ordered K$_{0.25}$Rb$_{0.75}$LiTe (I4mm), -1% equibiaxial strain in (001) by HSE => calculated bandgap energy 3.11 eV